- ruthenium-doped 2H-MoS2 (P63/mmc) at a doping level of 7.7×10²⁰ atoms/cm³ (4.17% Mo-site substitution), bulk layered crystal, periodic neutral dopants, undoped r2SCAN+rVV10 lattice, site symmetry mm2, no SOC: HSE06 on r2SCAN+rVV10 geometries (remark: not checked against measurements; another form is close in energy, and other methods may prefer it) calculated E_LUMO − E_HOMO of the doped cell over the sampled k-points 0.949 eV
- C2/m β-Ga2O3 with 1.67% Bi substitution on the Ga sublattice (6.3×10²⁰ dopants/cm³), periodically repeated neutral dopants, site with 6 O neighbors, r2SCAN lattice constants of the pristine host, no SOC: r2SCAN meta-GGA (remark: not checked against measurements; other states lie between the host-like edges) calculated E_LUMO − E_HOMO of the doped cell over the sampled k-points 1.890 eV
- cubic SrTiO3 (Pm-3m) doped with Hf on 12.5% of the Ti sites (2.1×10²¹ cm⁻³), neutral dopants in a periodic supercell, undoped r2SCAN lattice parameters, without SOC: r2SCAN meta-GGA (remark: not checked against measurements; forms that distort the whole host were lower) calculated E_LUMO − E_HOMO of the doped cell over the sampled k-points 2.380 eV
- InAlP2 (P-4m2) with O on 3.12% of the P sites (6.8×10²⁰ cm⁻³), ordered alloy, periodic array of neutral dopants, at the undoped r2SCAN lattice, no spin-orbit coupling: r2SCAN meta-GGA (remark: not checked against measurements; other states lie between the host-like edges) calculated E_LUMO − E_HOMO of the doped cell over the sampled k-points 0.417 eV